Calculated properties

formula; space group; case; functional; remark; result
AcFe2RhO6(O2); P2/m, No. 10; -; r2SCAN with spin–orbit coupling; -; "magnetocrystalline anisotropy coefficient 0.18 MJ/m³; magnetic anisotropy energy (MAE) 0.058 meV per magnetic atom"
Fe0.69B0.26Ta0.05 glass; -; -; r²SCAN; "a learned potential made the glass; the density missed its lab check"; "mean coordination by solid-angle shells 12.035; mean bond length by solid-angle shells 2.461 Å"
Ca2SnO2S2; C2/m, No. 12; hole-type charge carriers; HSE06 with spin–orbit coupling; -; "S (300 K, doping 1e+18 cm⁻³) 652 uV/K; S (300 K, doping 1e+19 cm⁻³) 454 uV/K; S (300 K, doping 1e+20 cm⁻³) 258 uV/K; S (300 K, doping 1e+21 cm⁻³) 91 uV/K"
Ca5NbN4F2; Amm2, No. 38; -; r2SCAN shifted to the HSE06 gap; -; "refractive index at 589 nm for light polarized along a 1.08; index of refraction for b-polarized light (589 nm) 2.25; refractive index along the c axis at 589 nm 2.25"
V4AuSnC2; P-6m2, No. 187; Au-197 Moessbauer spectrometry; r²SCAN; -; "QS(Au) -2.48 mm/s; EFG tensor eigenvalue Vzz for Au -23.4 ×10²¹ V/m²; Au quadrupolar asymmetry parameter ηQ 0.04"
CsLu7S11; Cmce; on the r2SCAN+rVV10 structure; G0W0@HSE06; -; calculated band gap 3.68 eV
Se0.88Sb0.12 glass; -; -; r²SCAN; -; static relative permittivity εr 10.037
La4IrAsSe2; P2/m, No. 10; -; r2SCAN+rVV10; -; "EFG tensor eigenvalue Vzz for Ir 38.9 ×10²¹ V/m²; Ir quadrupolar asymmetry parameter ηQ 0.24; modulus of the iridium nuclear quadrupole coupling e²Qq/h 767 MHz; highest Ir NQR frequency 387 MHz"
CuPdS4; P-1, No. 2; -; r2SCAN+rVV10; -; formation energy from the elements -0.21 eV/atom
amorphous MgAl2O4; -; Cr on Mg's site, mean over sites; HSE; "this method missed its lab check; a learned potential made the glass; often inside a band"; "vertical (Franck–Condon) +1 → +2 transition level above the VBM -0.54 eV; vertical defect level below Ec, charge state +1 to +2 5.73 eV"
ordered PtIn0.5Ga0.5; P2_1/m, No. 11; -; r²SCAN; -; "EFG tensor eigenvalue Vzz for Pt -34.2 ×10²¹ V/m²; Pt quadrupolar asymmetry parameter ηQ 0.18"
BaSrMnCu2As2O2; I4mm; -; r2SCAN with spin–orbit coupling; -; "orbital moment μL of Mn for spins parallel to the c axis -0.009 μ_B; Mn orbital moment for magnetization along the a axis 0.003 μ_B"
beta-Ga2O3; C2/m; Hf on Ga's site next to a vacancy of O; HSE; Hf_Ga–v_O(+3) is lower with its parts further apart; pairing energy (positive = bound) for Hf_Ga• + V_O•• -> (Hf_Ga-V_O)••• -1.14 eV
Nb5Mn4Fe; P4/mmm, No. 123; -; r2SCAN with spin–orbit coupling; -; Fe orbital moment for magnetization along the a axis 0.032 μ_B
PdSe (110) contacted by SrSn2As2 (0001); -; -; r2SCAN+rVV10 with HSE06 band edges; this method failed a lab check: a barrier's change between two metals on one substrate; "φBn 0.10 eV; φBp 0.79 eV"
Sc12Co6Te; Im-3; -; r²SCAN; -; Weiss temperature θW 131 K
Cs2NaIrH6; P-3m1, No. 164; -; r²SCAN; -; "EFG tensor eigenvalue Vzz for Ir 5.37 ×10²¹ V/m²; Ir quadrupolar asymmetry parameter ηQ 0.00; modulus of the iridium nuclear quadrupole coupling e²Qq/h 106 MHz; highest Ir NQR frequency 53.0 MHz"
RbI (100)/Bi2Te3 (0001) heterojunction; -; -; r2SCAN+rVV10 with HSE06 band edges; -; "valence band step from the substrate to the film -0.87 eV; conduction band step from the substrate to the film 3.66 eV"
film of Sn (101) on AgScSe2 (10-10); -; -; r2SCAN+rVV10; this method failed a lab check: work of separation; interface separation energy 0.70 J m⁻²
Sn3W(PO4)6; R3, No. 146; T/K = 300; r²SCAN; -; phonon frequency below which 90% of the heat is carried for a grain size of 100 nm 231 cm⁻¹
Ti5Bi; Cmmm, No. 65; -; r²SCAN; -; interstitial electron count per f.u. 0.47
Ba2ZnSbP; P2_1/m, No. 11; -; r2SCAN with spin–orbit coupling; The undoped crystal's own electrons and holes change the coefficient by 10 μV/K or more up to 10¹⁸ per cm³ at 600 K and up to 10¹⁹ at 900 K, and the second set's often at heavier doping and lower temperature too. Those values hang on the gap, and on giving electrons and holes the same relaxation time. r2SCAN usually makes a gap too narrow. HSE06 gives these bands a gap of 0.92 eV; "intrinsic Seebeck coefficient along the direction of highest electrical conductivity at 300 K 712 uV/K; Seebeck coeff. (intrinsic, 2nd most conductive direction, 300 K) -73 uV/K"
K4Ce3InSe8; R-3m, No. 166; -; r2SCAN+rVV10; -; "4f orbital population per Ce atom (occupied states) 1.2; EF-referenced center of mass of the occupied Ce 4f partial DOS -0.29 eV"
LaNbO4; I4_1/a, No. 88; Nb_i, under the most favorable growth conditions for the defect; r2SCAN with HSE06 band edges; further charges may be stable; "ΔEf(q = +5) with the Fermi energy at the VBM -13.33 eV; ΔEf(q = +4) with the Fermi energy at the VBM -10.67 eV; ΔEf(q = +3) with the Fermi energy at the VBM -8.04 eV; ΔEf(q = +2) with the Fermi energy at the VBM -4.64 eV; ΔEf(q = +1) with the Fermi energy at the VBM -1.01 eV; ΔEf(q = 0) with the Fermi energy at the VBM 3.43 eV"
Ni3AuSi6; R-3m, No. 166; -; r²SCAN; -; "EFG tensor eigenvalue Vzz for Au -27.2 ×10²¹ V/m²; Au quadrupolar asymmetry parameter ηQ 0.00; modulus of the gold nuclear quadrupole coupling e²Qq/h 360 MHz; highest Au NQR frequency 180 MHz"
C16H24AgKN4O12; I4/m, No. 87; free carriers (electrons); HSE06 with spin–orbit coupling; The electrons are so heavy that they may hop rather than move in bands, which the calculation assumes; S (600 K, doping 1e+21 cm⁻³) -88 uV/K
V6RuIr; Amm2, No. 38; -; r²SCAN; -; "EFG tensor eigenvalue Vzz for Ir -5.92 ×10²¹ V/m²; Ir quadrupolar asymmetry parameter ηQ 0.50"
RaTe2; C2/c, No. 15; -; r2SCAN+rVV10 shifted to the HSE06 gap; -; n(589 nm) 2.20
Y6CrBi2; P-62m, No. 189; -; r2SCAN with spin–orbit coupling; -; "magnetocrystalline anisotropy coefficient -0.043 MJ/m³; magnetic anisotropy energy (MAE) -0.070 meV per magnetic atom"
MnFe6Ga; P-6m2, No. 187; -; r2SCAN with spin–orbit coupling; -; "magnetocrystalline anisotropy coefficient -0.0003 MJ/m³; magnetic anisotropy energy (MAE) 0.00 meV per magnetic atom"
ordered MgTe0.25Se0.75; R3m, No. 160; -; r2SCAN and r2SCAN+rVV10; signs depend on the cell's orientation; linear EO (Pockels) coefficient r33 -0.20 pm/V
SrZnF4 (112)/PbCl2 (001) heterojunction; -; -; r2SCAN+rVV10 with HSE06 band edges; this method missed its lab check; conduction band step from the substrate to the film 0.92 eV